Computed values

DD-PBE0 on HSE06 geometries run on 4H-SiC, (Be_Si–P_C) defect complex, 4H polytype, charge 0, spin 1/2, on the hexagonal site of Si and the quasi-cubic site of C, about C1 symmetry, nucleus: C with 1 Be at 1.81 Å and 3 Si at 1.85 to 1.86 Å, 3.0 Å from the atom with the most spin finished: isotropic ¹³C hyperfine coupling constant = 5.40 MHz, b(¹³C) (where A∥ = a + 2b) = 6.12 MHz, Voronoi spin population of the atom = 0.057 electrons
HSE06+D3(BJ) run on sulfur vacancy with an added nitrogen atom near the interface of amorphous Al2O3 deposited on monolayer MoS2, interface 1, 1.5 Å deep in the monolayer MoS2 (remark: one site in one model; shallow levels aren't counted) finished: stable charge q (EF at the ML MoS2 VBM) = 1 e, stable charge state with the Fermi level at the conduction band minimum of monolayer MoS2 = -1 e
r²SCAN run on MoP [#187], vacancy-mediated Ni diffusion, occupying the P lattice site, associated with a missing P atom finished: Bader atomic charge of nickel in the transition-state configuration = -0.42 e, magnetic moment of Ni at the transition state = 0 Bohr magnetons, transition-state relaxation volume = -3.3 Å^3, closest Ni-Mo contact in the saddle-point configuration = 2.48 Å, closest Ni-P contact in the saddle-point configuration = 3.07 Å
LAK ΔSCF on r2SCAN geometries run on MIM structure with a monoclinic ZrO2(010) dielectric and TiN(001) electrodes, O atom (bonded to 1 Al at 1.89 Å, 3 Zr at 2.19 to 2.38 Å and 1 Ti at 2.23 Å; bonded to the added Al; 2.2 Å into the monoclinic ZrO2(010) from the electrode's outer plane) at Al on N's site (2.4 Å into the monoclinic ZrO2(010) from the electrode's outer plane) in a stack (remark: atoms' shifts narrowly missed their lab check; one small model of the interface; the stack has a lower, rebuilt form; includes a wider rearrangement of the stack; atoms move off their sites; the stack's own moments are left out) finished: O 1s binding energy shift with respect to the same atom without the defect = 0.51 eV
GGA-PBEsol run on SiO2(101) (α-cristobalite, 4.9 single silanols/nm²), band of the bend of OH bonded to Si (mixed with the motion of the slab's own bonds; the lower in wavenumber of 2 such; 2 modes per cell) at the reacting site after the step O-SiMe3* + ZrCl4 → O-ZrCl3* + SiMe3Cl (earlier: SiMe3(NMe2) binds at O-H and loses NMe2 as HNMe2), in-plane cell area of 1.6 nm² (remark: not checked against measurements; the product may have lower forms; less sure, as it couples to atoms that were held; rough, from few k-points) finished: infrared band strength per cell, summed over the two in-plane axes = 320 km/mol
r²SCAN run on amorphous oxide of Ga and Zn in the atomic ratio 1:2, O atom (neighbours Ga at 1.83 Å (which has 3 O), Ga at 1.88 Å (4 O), Zn at 1.96 Å (4 O); 3.01 Å from the defect) at an O vacancy holding one H (charge 0; as H on metal; the missing O was bonded to 2 Ga and 1 Zn; nearest metals Zn at 1.7 Å, Ga at 2.1 Å, Ga at 2.1 Å, Ga at 3.4 Å and Zn at 3.4 Å) (remark: not checked against measurements; a learned potential made the glass; it may ionize in a larger cell; this form is never the stable one in HSE06) finished: ¹⁷O Fermi contact term = -66.4 MHz, principal ¹⁷O hyperfine coupling constant of smallest magnitude = -58.5 MHz, intermediate-magnitude principal value of the ¹⁷O hyperfine tensor = -58.8 MHz, ¹⁷O hyperfine tensor eigenvalue of greatest magnitude = -82.0 MHz
r²SCAN run on C-type Dy2O3, Ni on Dy's site, on the 8a site with 6 O neighbours at a mean 2.28 Å (remark: this charge state isn't settled) finished: nearest-neighbour Ni–O distance, charge state +3 = 1.87 Å, Ni off-site displacement, q = +3 = 0.29 Å
CCSD(T)//ωB97X-D3(BJ) run on the gas-phase dissociation GeCl3(NHMe) → GeCl2(NHMe) + Cl (remark: not checked against measurements) finished: bond dissociation energy D_0 = 3.89 eV
LAK on r2SCAN geometries run on amorphous oxide of Ga and Zn in the atomic ratio 1:1, O atom (bonded to 2 Ga and 1 Zn; 3.21 Å from the defect) at an O vacancy holding one H (charge +1; as H on metal; the missing O was bonded to 2 Ga and 1 Zn; nearest metals Zn at 1.9 Å, Ga at 2.0 Å, Ga at 3.1 Å, Zn at 3.3 Å and Zn at 3.5 Å) (remark: such values missed their lab check; a learned potential made the glass) finished: NQCC C_Q for ¹⁷O = 5.28 MHz
LDA + Kubo-Greenwood on PBEsol geometries run on amorphous Ti72N18O10, melt-quenched, atoms at rest (remark: the same calculation in r2SCAN missed its lab check on glasses; a learned potential made the glass) finished: residual resistivity ρ0 = 189 uOhm cm
DD-PBE0 on HSE06 geometries run on InGaZnO4 [#10], (Li_Zn–F_i) defect complex, Ga and Zn ordered in rows, charge -1, spin 1/2, about C1 symmetry, nucleus: Zn with 5 O at 1.97 to 2.12 Å, 2.12 Å from the atom with the most spin (remark: the isotropic part lacks core polarization) finished: ⁶⁷Zn Fermi contact parameter a = -20.0 MHz, b(⁶⁷Zn) (hyperfine convention A∥ = a + 2b) = 1.14 MHz
r²SCAN run on monoclinic ZrO2 [P21/c], interstitial Zr, net spin 0 μB at charge +4 and 1 μB at charge +3 (remark: such energies were too low in their lab check) finished: Eem for electron capture at q = +4 (vertical, if radiative) = 1.18 eV, vertical photoionisation energy for electron release from charge state +3 = 2.74 eV